Formula  Symmetry  Method  Result
SrCm2F8  C2/m  r2SCAN shifted to the HSE06 gap  absorption threshold for vertical transitions at α = 1 μm⁻¹ 7.13 eV; calculated offset of the absorption onset above the band gap 0.12 eV; absorption threshold for vertical transitions at α = 10 μm⁻¹ 7.50 eV; direct-transition absorption coefficient α(589 nm) 0.00 per μm; theoretical maximum power conversion efficiency of a 0.5 μm thick solar cell from direct absorption 0.0 %
Ti6NSe2  C2/m, No. 12  r²SCAN  C46 4.7 GPa